Calculated properties

barite (barium sulfate), species: H2O
functional: r2SCAN
energy given off on taking up H2O: 0.65 eV per molecule
mass that the first step takes up as H2O: 0.00 %